DFT results

At the collision-limit rate theory on ωB97M-V//ωB97X-D3(BJ) level, the gas-phase ligand exchange Ga(CH3)3 + Al(CH3)2Cl → Ga(CH3)2Cl + Al(CH3)3 (remark: not checked against measurements; no saddle was found, and the real rate may be far lower) shows a log10 of an upper bound on the reaction probability per collision (100 °C, high-pressure limit) of -3.3, a log10 of an upper bound on the reaction probability per collision (200 °C, high-pressure limit) of -2.6, a log10 of an upper bound on the reaction probability per collision (300 °C, high-pressure limit) of -2.2 and a log10 of an upper bound on the reaction probability per collision (400 °C, high-pressure limit) of -1.9.
At the HSE06 ΔSCF on r2SCAN+rVV10 geometries level, an O atom (in C2F3O2; bonded to C, and to Zn of the surface; one of 2 alike) of the adsorbed product of the step OH* + CF3COOH → O2CCF3* + H2O on hydroxylated wz-ZnO(0001) (5.6 μ-OH nm⁻²) (surface coverage 0.92 nm⁻²) (remark: its lab check passed, but had no case like this; the slab has an unscreened polarization field; the slab's own field lowers the top's lines by roughly 0.2 eV against the substrate's; the product may have lower forms) shows a core-level O 1s binding energy (from the vacuum level of the adsorbate-free surface, calibrated to one measured line) of 535.71 eV and a core-level O 1s binding-energy shift (relative to the substrate's own line) of 2.60 eV.
At the r2SCAN+rVV10 level, t-Hf0.5Zr0.5O2 (space group P42/nmc) with 12.5% V on the cation sublattice and 3.12% compensating cation vacancies per cation site (stress-free, Zr14Hf13V4O64 SQS supercell, one configuration) (remark: this method missed its lab check; the tetragonal cell is distorted, and is tetragonal only on average) shows a mean static permittivity (at fixed strain) of 29.3, a lowest principal static permittivity (at fixed strain) of 21.1, a middle principal static permittivity (at fixed strain) of 30.6 and a highest principal static permittivity (at fixed strain) of 36.3.
At the RPBE-D3//r2SCAN+rVV10 level, (1,3-cyclohexadiene)(methylcyclopentadienyl)iridium adsorbed on hydroxylated α-Al2O3(0001), with 15.3 bridging OH per nm² (undissociated, 0.73 molecules/nm²) (remark: not checked against measurements) shows an adsorption energy (negative if bound) of -0.95 eV.
At the r2SCAN-D4//ωB97X-D3(BJ) level, the gas-phase dissociative electron attachment e⁻ + CCl2Br → CCl2 + Br⁻ (remark: not checked against measurements) shows a thermochemical threshold energy at 0 K of -0.88 eV.
At the transition-state theory on optB88-vdW//r2SCAN+rVV10 level, the reaction O-H* + SiH3(nBu) → O-SiH2(nBu)* + H2 (SiH3(nBu) = butylsilane) on amorphous SiO2 with 4.1×10¹⁴ OH/cm² (in-plane cell area 1.45 nm², pressure of the gas 10 Pa) (remark: not checked against measurements; one patch of a glass that a learned potential made; the slab has a lower form) shows a log10 of the rate constant of desorption of the gaseous product in s⁻¹ (250 °C) of 12.2.
According to scalar-relativistic LDA, a free pair of neutral oxygen and iodine atoms (lowest electronic state obtained, classical binary collision, repulsive part of the potential only, energy in the centre-of-mass frame) (remark: not checked against measurements) has a momentum-transfer cross section (at 100 eV) of 3.13 Å², a momentum-transfer cross section (at 300 eV) of 1.88 Å², a momentum-transfer cross section (at 1000 eV) of 0.915 Å² and a momentum-transfer cross section (at 3000 eV) of 0.419 Å².
At the HSE06 (relaxed in HSE06) level, V_OH defect (one H inside an O vacancy) in a-In-Ga-Zn-O with In:Ga:Zn = 2:1:1 (per-site values, averaged) (remark: a learned potential made the glass; not checked against measurements) shows a reaction energy per H of filling the vacancy from H2 gas (negative if favourable) (charge 0 when empty and +1 when filled, Fermi level at the conduction band minimum) of -0.41 eV and a reaction energy per H of filling the vacancy from H2 gas (negative if favourable) (charge +2 when empty and +1 when filled, Fermi level at the conduction band minimum) of -0.48 eV.
At the binary-encounter-Bethe (BEB) theory on Hartree-Fock orbitals with an ωB97M-V threshold level, gaseous TiH2Cl2 (name: dichlorodihydridotitanium) (remark: not checked against measurements; Hartree-Fock's electronic state may differ from DFT's) shows a total electron-impact ionization cross section at 100 eV of 9.67 Å², a total electron-impact ionization cross section at 200 eV of 7.61 Å², a total electron-impact ionization cross section at 500 eV of 4.44 Å² and a total electron-impact ionization cross section at 1000 eV of 2.69 Å².
According to ωB97X-D3(BJ), the activated complex of the gas-phase reaction between SiCl3(CH2CH2CH3) and B(OH)(OSiH3)2 yielding SiCl2(CH2CH2CH3)(OB(OSiH3)2) and HCl (singlet path; second reactant: a molecular model of boron's hydroxyl; surface modeled: silica) has a Si-Cl distance (breaking bond) of 2.53 Å, a Si-Cl Mayer bond order (breaking bond) of 0.54, a H-O distance (breaking bond) of 1.05 Å, a H-O Mayer bond order (breaking bond) of 0.64, a Si-O distance (forming bond) of 1.78 Å and a Si-O Mayer bond order (forming bond) of 0.83.
According to LAK on r2SCAN geometries, a Ga atom (neighbours O at 1.82, 1.83 and 1.87 Å; H at 1.62 Å; nearest metal Ga at 3.05 Å; 1.62 Å from the defect) at an O vacancy holding one H (charge -1; as H on metal; the missing O was bonded to 1 In, 1 Ga and 1 Zn; nearest metals Ga at 1.8 Å, Zn at 1.9 Å, In at 2.6 Å, Ga at 2.8 Å and Ga at 3.4 Å) in low-density amorphous InGaZnO4 (5.53 g/cm³) (remark: such values missed their lab check; a learned potential made the glass; metals trap two of the electrons, and in HSE06 such forms are almost never as stable as charge +1) has a quadrupole coupling C_Q of ⁷¹Ga of 10.9 MHz and a field-gradient asymmetry η of 0.35.
According to r2SCAN-D4//ωB97X-D3(BJ), the gas-phase oxidative addition of CH3CH2I to Ir(acac) to give Ir(C2H5)(acac)I (acac: acetylacetonate) (remark: the same calculation in ωB97M-V missed its lab check on transition metals' reaction enthalpies) has a reaction enthalpy at 298 K of -361.9 kJ/mol.
According to ωB97M-V//PBE0-D3(BJ), the gas-phase reaction GaMe2(CF3) → GaMe(CF3) + Me (remark: not checked against measurements) has a bond dissociation enthalpy at 298 K of 322.3 kJ/mol, a Gibbs energy of reaction at 298 K and 1 bar of 280 kJ/mol, a Gibbs energy of reaction at 500 K and 1 bar of 250 kJ/mol and a Gibbs energy of reaction at 700 K and 1 bar of 220 kJ/mol.
At the ωB97M-V/SMD//B3LYP-D4 with no outer waters level, aqueous [MoO2(C2HO4)2(H2O)2] (distorted octahedral, singlet, ligand bound by 2 carboxyl O, protonated at carboxyl O ×2; ligand, in any protonation state: oxalate) shows an intrinsic atomic orbital charge on Mo of 1.88 e, a mean intrinsic atomic orbital charge per oxalate ligand of -0.55 e, a mean intrinsic atomic orbital charge per water ligand of 0.12 e, a mean intrinsic atomic orbital charge per oxo ligand of -0.51 e and an intrinsic atomic orbital charge on the most positive H of 0.443 e.
According to r2SCAN+SOC, cubic Ru2NbAl in Fm-3m, No. 225 (remark: not checked against measurements; it has a gap in HSE06, so may be no metal) has a squared Drude plasma energy of 0.740 eV².
According to ωB97M-V//ωB97X-D3(BJ), gaseous Ir(C2H4)⁻ (singlet, anion of: (ethylene)iridium) (remark: a ground state's spin is unsure; spin-contaminated) has an electronic energy of the triplet relative to the singlet of 0.13 eV.
According to r2SCAN+rVV10, formerly bare AlN(10-10) after exchanging 2.2 N per nm² for Cl at 3 Cl per N (0.93 nm² surface cell) (remark: from a provisional projection) has a mean ICOHP of the intact back bonds to N before the modification (surface Al bonded to 1 Cl of the added atoms) of -6.07 eV and a mean ICOHP of the intact back bonds to N after the modification (surface Al bonded to 1 Cl of the added atoms) of -5.66 eV.
At the ωB97M-V//ωB97X-D3(BJ) level, gaseous CH3CHCH2CH2CH3 (remark: not checked against measurements; the ion is at best metastable) shows an adiabatic electron affinity of -0.15 eV.
According to rev-vdW-DF2, SiOC(CH3)(CHC(CH3)(O)) adsorbed on Ru/Si-terminated CsCl-type RuSi(110) has a shortest bond from adsorbate O to surface Ru of 2.23 Å, a shortest bond from adsorbate Si to surface Ru of 2.30 Å, a shortest bond from adsorbate Si to surface Si of 2.60 Å, a longest C-C bond length within the adsorbate of 1.50 Å, a longest C-O bond length within the adsorbate of 1.35 Å and a O-Si bond length within the adsorbate of 1.68 Å.
At the r2SCAN+rVV10 level, a parallel-oriented MoS2 bilayer during a lateral shift of its top layer from AbA BcB to AbA CaC stacking (P_⊥ = 1 GPa, sites bottom → top, anions uppercase) (remark: not checked against measurements) shows a 2D elastic constant C11 of one layer of 144.5 N/m and a 2D elastic constant C12 of one layer of 36.0 N/m.
According to r2SCAN+rVV10//rev-vdW-DF2, Ru(CH3)(CO)* → Ru(CO)* + CH3* on Ru(0001) (remark: the same calculation in rev-vdW-DF2 missed its lab check) has an activation barrier from the adsorbed reactant of 0.50 eV.
According to CCSD(T)//ωB97X-D3(BJ), Cl⁻ formation from gaseous TiCl3(OH) by electron-induced ion-pair dissociation, leaving TiCl2(OH)⁺ (remark: not checked against measurements; some of this molecule's thresholds have a large triples correction) has a thermochemical threshold energy at 0 K of 8.91 eV.
According to HSE06 ΔSCF, an O atom (bonded to 2 Si at 1.61 Å with an angle of 132°; 2.6 Å into the amorphous SiO2 from the Si/SiO2 interface at the channel's lower face) in a stack of HfO2/SiO2 on Si(110) (remark: atoms' shifts narrowly missed their lab check; one small model of the interface) has a core-level O 1s binding-energy shift (relative to the mean line inside the amorphous SiO2 on the channel's upper face) of -0.19 eV.
According to LDA + Kubo-Greenwood on PBEsol geometries, randomly placed Si vacancies in cubic nickel disilicide (NiSi2) in Fm-3m, No. 225 (Si-site fraction 4%, overall site fraction 2.9/100, no phonons, direction-averaged) (remark: not checked against measurements) has a residual resistivity of 34.6 μΩ cm and a residual resistivity per defect concentration of 12 μΩ cm per % of sites.